DFT results

## (100)-oriented Fe$_2$ThCSi surface (Cmcm), 7.7 Å film
DFT-r2SCAN results
remark: doubtful
work function φ: 4.07 eV